DFT results

ZrNbFe₄ (F-43m) by DFT-r2SCAN → bulk modulus B0 151 GPa
Cu4O(SeO3)3 (P-1) by DFT-r2SCAN → bulk modulus B0 36 GPa
Sr₂Zn₃Al (Cm) by DFT-r2SCAN → bulk modulus B0 40 GPa
SrSn₂Te₃ (Immm) by r²SCAN+rVV10 → bulk modulus B0 42 GPa